Relaxed structures from a DFT study of C on Si's site near the interface of SiO2 on 4H-SiC(1-100)

They can include metastable forms and reference structures, such as a clean host or a free molecule. Learned potentials proposed many of the starting structures, and made any amorphous part.

A periodic cell (C81H4O69Si111, charge -1, net moment 1 μB), relaxed in r2SCAN:
265
Lattice="12.3112 0 0 0 10.0772 0 -0.1149 0.7693 25.09" pbc="T T T"
Si 7.641 5.134 0.21
Si 4.559 5.28 0.203
C 7.798 7.038 0.223
C 1.529 7.17 0.245
C 4.665 7.205 0.202
H 3.076 10.026 0.189
Si 1.49 5.282 0.321
Si 10.745 5.062 0.36
C 10.774 6.946 0.373
Si 3.035 2.779 1.135
C 6.092 4.552 1.079
Si 3.089 7.762 1.145
Si 6.243 7.817 1.106
C 9.348 9.555 1.095
Si 12.302 2.621 1.17
Si 6.101 2.662 1.181
C 9.137 4.449 1.158
C 0.006 4.504 1.183
C 3.047 4.674 1.193
Si 12.297 7.737 1.17
Si 9.265 7.765 1.18
C 3.086 9.626 1.212
C 12.29 9.617 1.182
Si 9.157 2.563 1.264
C 6.311 9.748 1.332
Si 1.526 0.178 2.035
C 1.541 2.073 2.04
C 4.541 2.103 2.025
Si 10.724 0.127 2.053
Si 4.622 0.211 2.054
C 7.569 1.893 2.145
C 10.758 2.036 2.082
C 7.296 0.346 2.329
Si 6.119 5.216 2.883
Si 9.18 5.193 2.911
Si 12.285 5.19 2.945
C 3.062 7.136 2.93
C 6.155 7.114 2.871
C 9.213 7.089 2.937
C 12.294 7.09 2.941
Si 3.049 5.25 2.954
C 7.607 9.722 3.694
Si 1.514 2.699 3.817
Si 4.568 2.716 3.808
Si 7.635 2.686 3.845
Si 10.744 2.688 3.823
C 1.515 4.59 3.846
C 4.587 4.606 3.816
C 7.644 4.577 3.8
C 10.732 4.578 3.816
Si 1.514 7.744 3.821
Si 10.745 7.724 3.82
Si 4.607 7.757 3.79
Si 7.674 7.79 3.754
C 1.501 9.63 3.825
C 4.579 9.64 3.827
C 10.738 9.607 3.838
Si 3.039 0.182 4.702
Si 6.11 0.204 4.692
Si 9.18 0.194 4.65
Si 12.271 0.176 4.705
C 3.041 2.08 4.711
C 6.095 2.091 4.718
C 9.201 2.085 4.717
C 12.282 2.075 4.713
Si 1.503 5.226 5.614
Si 4.586 5.234 5.586
Si 7.656 5.242 5.566
Si 10.735 5.223 5.587
C 1.51 7.12 5.611
C 4.595 7.128 5.581
C 10.745 7.113 5.604
C 7.665 7.153 5.558
Si 3.037 2.708 6.474
Si 6.116 2.716 6.466
Si 9.203 2.71 6.481
Si 12.271 2.706 6.478
C 3.049 4.599 6.501
C 6.121 4.606 6.468
C 9.197 4.603 6.477
C 12.265 4.596 6.498
Si 3.054 7.746 6.481
Si 12.274 7.743 6.494
Si 6.133 7.757 6.461
Si 9.201 7.754 6.464
C 3.038 9.634 6.488
C 6.124 9.64 6.477
C 9.188 9.641 6.456
C 12.272 9.631 6.492
C 4.581 2.085 7.338
C 1.489 2.082 7.364
C 7.659 2.087 7.355
C 10.742 2.092 7.394
Si 1.495 10.264 7.371
Si 4.584 10.265 7.351
Si 7.664 10.27 7.352
Si 10.732 10.27 7.366
Si 6.12 5.234 8.231
C 6.142 7.125 8.241
Si 3.049 5.227 8.281
Si 9.203 5.236 8.252
Si 12.257 5.228 8.276
C 3.057 7.121 8.274
C 9.204 7.13 8.256
C 12.269 7.121 8.287
Si 1.48 2.701 9.127
Si 4.587 2.71 9.083
Si 7.659 2.713 9.118
C 7.652 4.601 9.098
Si 4.619 7.738 9.138
Si 7.672 7.756 9.143
C 4.591 9.621 9.124
C 7.676 9.64 9.137
Si 10.744 2.717 9.18
C 1.484 4.591 9.154
C 4.605 4.599 9.171
C 10.721 4.609 9.208
Si 1.507 7.746 9.152
Si 10.724 7.753 9.172
C 1.493 9.633 9.157
C 10.744 9.642 9.161
C 3.045 2.052 9.92
C 6.105 2.075 9.963
C 9.191 2.084 10.023
Si 3.054 10.231 10.006
Si 6.125 10.268 9.989
Si 9.21 10.278 10.038
C -0.023 2.102 10.111
Si -0.034 10.274 10.076
Si 7.645 5.24 10.841
Si 1.478 5.239 10.918
C 1.513 7.13 10.936
C 4.661 7.118 10.931
C 7.678 7.139 10.935
Si 4.644 5.225 10.98
Si 10.714 5.262 11.013
C 10.707 7.155 10.989
Si 3.03 2.703 11.614
Si 6.064 2.68 11.712
C 3.029 4.592 11.748
Si 9.205 2.69 11.792
C 9.118 4.566 11.774
Si 3.106 7.701 11.775
Si -0.037 7.766 11.809
Si 6.171 7.806 11.83
C 3.069 9.572 11.795
C 6.135 9.68 11.762
C 9.217 9.698 11.836
Si -0.022 2.757 11.927
C 6.204 4.554 11.859
C -0.052 4.653 11.931
Si 9.172 7.821 11.871
C -0.027 9.63 11.881
C 4.511 2.094 12.594
C 7.599 2.12 12.632
C 1.606 2.052 12.652
C 10.728 2.091 12.72
Si 1.562 10.224 12.687
Si 4.588 10.28 12.651
Si 7.645 10.332 12.671
Si 10.756 10.294 12.791
O 8.697 4.947 13.15
O 3.277 6.931 13.234
O 12.228 7.108 13.315
Si 7.153 4.451 13.519
Si 2.985 5.339 13.452
O 6.381 7.5 13.463
O 8.973 7.567 13.508
Si 0.074 5.509 13.615
H 10.659 2.482 13.744
O 7.307 2.839 13.888
O 2.116 2.523 13.956
Si 3.761 2.778 14.126
H 4.623 9.823 14.056
O 1.557 5.253 14.197
O 1.72 9.717 14.221
O 7.609 9.725 14.19
O 3.998 4.407 14.33
Si 7.655 8.094 14.336
O 10.821 9.831 14.368
O 11.382 5.089 14.81
O 6.649 5.128 14.863
O 4.198 2.082 15.492
O 2.797 7.743 15.748
Si 1.763 9.001 15.665
O 7.653 7.817 15.932
Si 11.189 9.412 15.894
O 0.239 8.52 15.964
Si 11.338 4.684 16.376
Si 6.116 5.166 16.383
O 11.024 3.097 16.466
O 5.086 6.419 16.453
O 9.961 8.668 16.604
O 11.519 0.617 16.805
Si 3.998 7.534 16.833
O 2.285 10.101 16.751
Si 4.198 2.846 16.92
O 5.49 3.789 16.958
O 2.96 3.871 17.096
O 0.454 4.933 17.143
O 10.129 5.458 17.098
O 4.632 9.037 17.087
Si 8.51 8.351 17.244
O 7.429 5.269 17.27
Si 11.706 2.034 17.481
O 0.948 2.425 17.708
Si 3.593 10.155 17.723
Si 1.538 3.931 17.845
O 4.174 1.579 17.937
Si 8.803 5.532 18.026
O 7.791 9.642 17.964
O 3.279 7.108 18.224
O 8.676 7.143 18.35
O 11.053 2.147 18.944
O 8.899 4.36 19.159
O 3.197 9.596 19.192
O 1.818 4.332 19.382
Si 8.038 10.198 19.509
Si 3.353 8.018 19.57
O 9.611 9.782 19.626
O 7.908 1.782 19.785
O 4.831 7.784 20.164
Si 8.569 3.246 20.332
O 11.712 8.153 20.366
O 2.099 7.599 20.465
O 7.032 9.308 20.469
Si 11.297 2.159 20.552
Si 10.684 9.366 20.764
Si 1.226 4.339 20.891
O 0.222 3.078 21.027
O 11.554 10.713 21.044
O 9.92 2.796 21.107
O 0.407 5.735 21.073
Si 0.632 7.343 21.091
Si 6.124 8.074 21.093
O 6.924 6.668 21.262
O 7.777 4.173 21.434
O 2.466 4.152 21.949
O 9.682 8.956 21.951
Si 7.801 5.635 22.181
O 9.247 6.405 22.333
O 5.516 8.395 22.543
O 0.673 7.904 22.587
Si 9.385 7.864 23.079
O 2.994 8.981 23.15
Si 2.766 4.515 23.506
O 7.32 5.444 23.726
Si 1.456 8.799 23.666
Si 4.526 8.939 23.679
O 0.82 10.308 23.679
O 10.553 0.907 23.809
O 4.107 5.442 23.77
O 7.692 0.858 23.871
O 1.468 5.412 23.907
O 8 8.188 23.9
O 5.036 10.476 23.912
H 10.673 5.385 24.046
O 10.67 8.064 24.043
Si 12.008 1.027 24.553
Si 9.134 1.124 24.628
O 2.887 3.264 24.572
Si 6.285 1.118 24.665
O -0.056 2.647 24.774
O 6.012 2.729 24.778
O 9.09 2.763 24.835

A periodic cell (C81H4O69Si111, charge +1, net moment 1 μB), relaxed in r2SCAN:
265
Lattice="12.3112 0 0 0 10.0772 0 -0.1149 0.7693 25.09" pbc="T T T"
Si 7.624 5.149 0.182
Si 4.524 5.28 0.182
C 7.771 7.055 0.207
C 4.619 7.199 0.181
H 3.069 10.031 0.192
Si 10.756 5.146 0.349
Si 1.484 5.291 0.318
C 1.497 7.185 0.253
C 10.745 7.057 0.367
Si 6.08 2.709 1.146
Si 3.028 2.777 1.117
C 9.161 4.548 1.128
C 6.07 4.588 1.055
Si 6.188 7.731 1.075
Si 3.062 7.763 1.147
Si 12.294 2.642 1.157
Si 9.207 2.701 1.226
C 12.3 4.534 1.177
C 3.038 4.672 1.191
Si 9.201 7.718 1.222
Si 12.289 7.759 1.199
C 3.085 9.631 1.214
C 12.213 9.632 1.23
C 6.395 9.681 1.312
C 8.996 9.678 1.334
C 1.53 2.084 2.027
C 4.556 2.096 2.01
Si 1.51 0.193 2.06
Si 4.641 0.203 2.069
Si 10.689 0.181 2.143
C 10.741 2.071 2.078
C 7.631 2.29 2.077
C 7.683 9.834 2.115
Si 6.107 5.202 2.884
Si 9.19 5.193 2.925
C 3.057 7.132 2.927
C 6.151 7.102 2.861
Si 3.046 5.244 2.954
Si 12.288 5.193 2.955
C 9.221 7.089 2.959
C 12.29 7.093 2.95
C 7.675 9.648 3.623
Si 1.516 2.703 3.818
Si 4.571 2.706 3.805
Si 10.746 2.698 3.842
C 1.514 4.59 3.845
C 4.587 4.594 3.81
C 7.647 4.603 3.81
C 10.732 4.582 3.821
Si 1.518 7.741 3.836
Si 4.598 7.741 3.797
Si 7.668 7.69 3.796
C 1.507 9.629 3.829
C 4.591 9.629 3.817
Si 7.654 2.711 3.861
Si 10.762 7.72 3.852
C 10.749 9.608 3.87
Si -0.02 0.181 4.735
Si 3.046 0.181 4.712
Si 6.129 0.183 4.655
Si 9.207 0.178 4.685
C 3.046 2.076 4.7
C 6.116 2.071 4.688
C 9.2 2.071 4.715
C 12.284 2.076 4.71
Si 1.507 5.221 5.624
Si 4.588 5.222 5.592
Si 7.661 5.228 5.596
Si 10.741 5.219 5.606
C 1.514 7.116 5.612
C 4.6 7.118 5.575
C 7.67 7.133 5.579
C 10.75 7.109 5.614
C 6.153 9.631 6.436
Si 3.043 2.702 6.477
Si 6.126 2.699 6.467
Si 9.209 2.701 6.499
Si 12.278 2.704 6.49
C 3.053 4.592 6.497
C 6.123 4.59 6.464
C 9.204 4.593 6.481
C 12.27 4.592 6.5
Si -0.027 7.738 6.513
Si 3.059 7.738 6.491
Si 6.133 7.746 6.472
Si 9.212 7.744 6.491
C -0.028 9.626 6.499
C 3.05 9.627 6.48
C 9.195 9.63 6.462
C 4.591 2.075 7.325
Si 4.599 10.259 7.341
C 1.498 2.076 7.359
C 7.664 2.078 7.354
C 10.749 2.086 7.394
Si 1.508 10.259 7.384
Si 7.673 10.263 7.362
Si 10.745 10.265 7.384
Si 6.123 5.223 8.24
C 6.147 7.117 8.237
Si 3.054 5.22 8.29
Si 9.209 5.227 8.269
Si 12.263 5.223 8.29
C -0.036 7.116 8.291
C 3.063 7.115 8.271
C 9.21 7.121 8.261
Si 1.488 2.696 9.135
Si 4.595 2.703 9.086
Si 7.664 2.707 9.129
C 7.656 4.595 9.098
Si 4.625 7.731 9.144
C 4.605 9.615 9.107
C 7.681 9.633 9.133
Si 10.751 2.712 9.192
C 1.49 4.586 9.153
C 4.609 4.592 9.167
C 10.727 4.603 9.211
Si 1.515 7.741 9.161
Si 7.676 7.748 9.153
Si 10.73 7.747 9.187
C 1.503 9.627 9.156
C 10.75 9.636 9.163
C 3.054 2.046 9.914
C 6.111 2.07 9.961
C 9.196 2.079 10.023
Si 3.065 10.226 10.007
Si 6.132 10.263 9.994
Si 9.215 10.273 10.046
C -0.016 2.096 10.109
Si -0.025 10.27 10.084
Si 1.485 5.234 10.926
Si 7.647 5.235 10.85
C 1.52 7.125 10.935
C 4.667 7.113 10.927
C 7.682 7.133 10.934
Si 4.649 5.219 10.988
Si 10.72 5.257 11.025
C 10.712 7.15 10.992
Si 3.038 2.698 11.617
Si 6.068 2.676 11.719
C 3.036 4.587 11.748
Si 9.211 2.685 11.8
C 9.122 4.562 11.777
Si 3.113 7.697 11.779
Si -0.03 7.763 11.814
Si 6.175 7.801 11.833
C 3.078 9.568 11.789
C 6.14 9.675 11.759
C 9.221 9.693 11.835
Si -0.015 2.753 11.934
C 6.208 4.549 11.859
C -0.044 4.649 11.931
Si 9.176 7.817 11.879
C -0.021 9.626 11.879
C 4.517 2.088 12.593
C 7.605 2.116 12.633
C 1.613 2.047 12.651
C 10.735 2.086 12.719
Si 1.57 10.219 12.688
Si 4.594 10.275 12.654
Si 7.649 10.328 12.675
Si 10.761 10.291 12.794
O 8.698 4.944 13.148
O 3.286 6.926 13.232
O 12.236 7.104 13.315
Si 7.156 4.448 13.529
Si 2.992 5.335 13.459
O 6.383 7.493 13.46
O 8.973 7.561 13.509
Si 0.079 5.507 13.622
H 10.665 2.477 13.745
O 7.308 2.834 13.886
O 2.124 2.519 13.951
Si 3.768 2.772 14.131
H 4.629 9.813 14.056
O 1.563 5.248 14.197
O 1.726 9.703 14.214
O 7.609 9.718 14.188
O 4.008 4.4 14.326
Si 7.654 8.089 14.34
O 10.821 9.823 14.363
O 11.377 5.084 14.802
O 6.652 5.127 14.868
O 4.206 2.075 15.494
Si 1.759 8.998 15.667
O 2.79 7.739 15.752
O 7.647 7.815 15.934
Si 11.186 9.414 15.896
O 0.234 8.522 15.963
Si 11.329 4.692 16.372
Si 6.111 5.167 16.389
O 11.005 3.108 16.474
O 5.078 6.417 16.455
O 9.953 8.68 16.606
O 2.28 10.107 16.743
O 11.514 0.625 16.796
Si 3.991 7.531 16.837
Si 4.199 2.844 16.922
O 5.489 3.789 16.962
O 2.954 3.866 17.084
O 0.449 4.942 17.129
O 10.124 5.479 17.088
O 4.624 9.034 17.099
Si 8.502 8.36 17.242
O 7.421 5.277 17.28
Si 11.694 2.04 17.476
O 0.932 2.434 17.717
Si 3.585 10.159 17.719
Si 1.532 3.938 17.827
O 4.17 1.581 17.942
Si 8.801 5.551 18.017
O 7.777 9.653 17.959
O 3.27 7.105 18.233
O 8.67 7.158 18.355
O 11.034 2.134 18.944
O 8.906 4.386 19.162
O 3.176 9.604 19.19
O 1.808 4.351 19.366
Si 8.02 10.224 19.49
Si 3.332 8.03 19.563
O 9.592 9.806 19.628
O 7.895 1.805 19.777
O 4.802 7.802 20.189
Si 8.563 3.264 20.313
O 11.692 8.177 20.371
Si 11.279 2.176 20.543
O 2.083 7.62 20.48
O 7.016 9.341 20.471
Si 10.668 9.395 20.754
Si 1.205 4.352 20.861
O 0.204 3.093 21.021
O 11.52 0.662 21.088
O 9.904 2.812 21.112
O 0.387 5.747 21.066
Si 0.612 7.353 21.074
Si 6.107 8.11 21.079
O 6.916 6.711 21.277
O 7.768 4.193 21.429
O 2.441 4.161 21.936
O 9.67 8.992 21.96
Si 7.789 5.654 22.154
O 9.235 6.425 22.354
O 5.512 8.442 22.549
O 0.637 7.894 22.589
Si 9.38 7.889 23.062
O 2.944 9.005 23.157
Si 2.742 4.516 23.48
O 7.308 5.462 23.713
Si 1.405 8.797 23.657
Si 4.479 8.943 23.655
O 0.735 10.296 23.711
O 4.089 5.439 23.759
O 7.642 0.869 23.85
O 1.454 5.42 23.912
O 8.017 8.248 23.927
H 10.691 5.501 24.03
O 10.668 8.094 24.043
O 4.966 10.484 23.952
O 10.433 0.768 24.05
Si 11.959 1.014 24.608
Si 6.236 1.108 24.641
O 2.867 3.267 24.56
Si 9.002 1.182 24.675
O 12.182 2.638 24.77
O 5.987 2.71 24.783
O 9.056 2.802 24.832

A periodic cell (C81H4O69Si111, charge -1, net moment 1 μB), relaxed in r2SCAN:
265
Lattice="12.3112 0 0 0 10.0772 0 -0.1149 0.7693 25.09" pbc="T T T"
Si 7.627 5.144 0.214
Si 4.548 5.259 0.204
C 7.765 7.046 0.228
C 4.634 7.191 0.193
H 3.063 10.026 0.186
Si 1.48 5.29 0.333
C 1.493 7.183 0.259
Si 10.727 5.132 0.38
C 10.722 7.047 0.396
Si 3.033 2.776 1.132
C 6.091 4.535 1.074
Si 6.207 7.79 1.098
Si 6.115 2.638 1.173
Si 12.288 2.643 1.168
C 9.137 4.497 1.155
C 12.295 4.531 1.178
C 3.04 4.669 1.192
Si 3.068 7.759 1.153
Si 9.183 7.78 1.233
Si 12.276 7.754 1.207
C 3.077 9.628 1.21
C 12.21 9.629 1.224
Si 9.174 2.641 1.257
C 6.35 9.713 1.285
C 9.023 9.715 1.307
C 1.528 2.083 2.033
C 4.551 2.094 2.02
Si 1.506 0.19 2.057
Si 4.64 0.204 2.055
C 7.667 0.171 2.109
Si 10.681 0.188 2.134
C 7.645 1.883 2.092
C 10.748 2.073 2.09
Si 6.123 5.201 2.881
Si 9.175 5.196 2.924
C 3.059 7.132 2.93
C 6.155 7.101 2.864
Si 3.046 5.247 2.958
Si 12.289 5.196 2.957
C 9.214 7.092 2.957
C 12.29 7.094 2.956
C 7.669 9.687 3.656
Si 1.513 2.706 3.828
Si 4.571 2.71 3.809
Si 7.654 2.653 3.832
Si 10.743 2.703 3.847
C 1.514 4.592 3.844
C 4.589 4.598 3.812
C 7.645 4.554 3.789
C 10.731 4.588 3.824
Si 1.517 7.742 3.834
Si 4.609 7.745 3.792
Si 10.752 7.724 3.846
Si 7.669 7.761 3.777
C 1.504 9.63 3.828
C 4.594 9.63 3.814
C 10.74 9.61 3.868
Si 3.05 0.182 4.705
Si 6.139 0.19 4.662
Si 9.191 0.187 4.689
Si 12.282 0.181 4.729
C 3.044 2.076 4.704
C 6.105 2.075 4.695
C 9.206 2.075 4.724
C 12.28 2.077 4.715
Si 1.508 5.213 5.621
Si 4.588 5.226 5.592
Si 7.66 5.21 5.57
Si 10.739 5.224 5.607
C 1.515 7.113 5.613
C 4.6 7.119 5.575
C 7.671 7.128 5.561
C 10.75 7.111 5.613
C 6.148 9.63 6.446
Si 3.035 2.706 6.474
Si 6.127 2.705 6.458
Si 9.201 2.707 6.491
Si 12.279 2.708 6.487
C 3.055 4.593 6.499
C 6.123 4.592 6.463
C 9.202 4.595 6.48
C 12.269 4.593 6.504
Si -0.029 7.74 6.505
Si 3.062 7.739 6.485
Si 6.139 7.745 6.462
Si 9.207 7.743 6.48
C -0.029 9.627 6.499
C 3.048 9.628 6.481
C 9.197 9.63 6.471
C 4.587 2.078 7.328
Si 4.599 10.259 7.337
C 1.494 2.076 7.365
C 7.66 2.077 7.357
C 10.745 2.088 7.397
Si 1.507 10.261 7.376
Si 7.671 10.262 7.358
Si 10.742 10.265 7.379
Si 6.121 5.226 8.229
C 6.15 7.118 8.237
Si 3.06 5.222 8.28
Si 9.214 5.229 8.257
Si 12.259 5.226 8.282
C -0.035 7.117 8.29
C 3.064 7.116 8.272
C 9.211 7.122 8.261
Si 1.486 2.698 9.13
Si 4.592 2.706 9.083
Si 7.662 2.708 9.122
C 7.657 4.596 9.097
Si 4.626 7.732 9.133
Si 7.678 7.75 9.144
C 4.605 9.617 9.112
C 7.682 9.633 9.138
Si 10.748 2.714 9.188
C 1.491 4.588 9.154
C 4.611 4.592 9.169
C 10.727 4.604 9.214
Si 1.516 7.742 9.152
Si 10.731 7.749 9.175
C 1.504 9.627 9.159
C 10.753 9.638 9.167
C 3.05 2.046 9.916
C 6.108 2.071 9.962
C 9.192 2.08 10.024
Si 3.065 10.228 10.003
Si 6.133 10.266 9.99
Si 9.215 10.274 10.042
C -0.018 2.098 10.112
Si -0.024 10.272 10.079
Si 7.648 5.236 10.842
Si 1.484 5.235 10.918
C 1.521 7.126 10.935
C 4.668 7.112 10.927
C 7.684 7.135 10.936
Si 4.65 5.215 10.978
Si 10.719 5.254 11.018
C 10.714 7.149 10.992
Si 3.039 2.701 11.609
Si 6.063 2.679 11.71
C 3.034 4.588 11.749
Si 9.208 2.687 11.793
C 9.122 4.564 11.779
Si 3.114 7.696 11.773
Si -0.029 7.763 11.808
Si 6.176 7.801 11.828
C 3.08 9.567 11.792
C 6.141 9.674 11.762
C 9.223 9.693 11.838
Si -0.018 2.754 11.925
C -0.044 4.649 11.934
C 6.21 4.553 11.862
Si 9.179 7.816 11.872
C -0.019 9.625 11.883
C 1.611 2.048 12.648
C 4.515 2.089 12.596
C 7.601 2.116 12.631
C 10.732 2.087 12.719
Si 1.571 10.221 12.68
Si 4.595 10.275 12.65
Si 7.65 10.329 12.668
Si 10.762 10.291 12.788
O 8.701 4.943 13.156
O 3.284 6.927 13.234
O 12.239 7.106 13.317
Si 7.156 4.448 13.519
Si 2.989 5.335 13.451
O 6.387 7.495 13.464
O 8.98 7.563 13.512
Si 0.083 5.507 13.615
H 10.663 2.477 13.744
O 7.307 2.836 13.889
O 2.118 2.519 13.954
Si 3.762 2.774 14.123
H 4.633 9.819 14.057
O 1.564 5.251 14.205
O 1.727 9.717 14.219
O 7.615 9.723 14.191
O 4 4.402 14.334
Si 7.66 8.094 14.333
O 10.824 9.833 14.37
O 11.387 5.093 14.812
O 6.651 5.123 14.867
O 4.194 2.08 15.495
Si 1.763 9.004 15.661
O 2.795 7.744 15.751
O 7.655 7.819 15.933
Si 11.19 9.417 15.895
O 0.239 8.525 15.969
Si 11.336 4.691 16.375
Si 6.112 5.165 16.383
O 11.018 3.105 16.476
O 5.081 6.417 16.464
O 9.961 8.68 16.616
O 11.52 0.622 16.809
Si 3.992 7.533 16.837
O 2.282 10.104 16.75
Si 4.196 2.846 16.919
O 5.487 3.789 16.965
O 2.956 3.871 17.101
O 0.45 4.939 17.149
O 10.127 5.465 17.099
O 4.627 9.034 17.101
Si 8.507 8.358 17.242
O 7.422 5.272 17.278
Si 11.701 2.039 17.484
O 0.94 2.432 17.727
Si 3.587 10.159 17.722
Si 1.535 3.937 17.846
O 4.172 1.581 17.941
Si 8.799 5.542 18.023
O 7.783 9.647 17.97
O 3.263 7.11 18.228
O 8.672 7.152 18.353
O 11.04 2.14 18.949
O 8.897 4.374 19.164
O 3.182 9.604 19.194
O 1.814 4.345 19.383
Si 8.024 10.211 19.509
Si 3.337 8.026 19.566
O 9.597 9.8 19.638
O 7.895 1.796 19.789
O 4.816 7.793 20.162
Si 8.559 3.26 20.33
O 11.702 8.177 20.365
O 2.089 7.615 20.479
O 7.016 9.325 20.478
Si 11.283 2.173 20.552
Si 10.673 9.385 20.77
Si 1.212 4.353 20.885
O 0.205 3.094 21.025
O 11.529 0.658 21.079
O 9.906 2.809 21.114
O 0.391 5.748 21.067
Si 0.617 7.356 21.087
Si 6.106 8.087 21.089
O 6.914 6.686 21.263
O 7.769 4.189 21.437
O 2.446 4.162 21.95
O 9.677 8.978 21.965
Si 7.79 5.653 22.178
O 9.232 6.43 22.34
O 5.487 8.396 22.541
O 0.636 7.906 22.59
Si 9.377 7.885 23.087
O 2.944 8.986 23.157
Si 2.748 4.52 23.506
O 7.311 5.465 23.725
Si 1.408 8.796 23.678
Si 4.482 8.925 23.67
O 0.741 10.298 23.707
O 4.099 5.434 23.765
O 7.643 0.888 23.856
O 1.459 5.429 23.913
O 8.005 8.236 23.924
O 4.976 10.475 23.89
O 10.445 0.794 23.999
H 10.66 5.509 24.052
O 10.663 8.087 24.057
Si 11.957 1.016 24.608
Si 6.218 1.113 24.635
O 2.862 3.263 24.567
Si 9.02 1.196 24.673
O 12.191 2.637 24.775
O 5.969 2.721 24.76
O 9.074 2.821 24.822
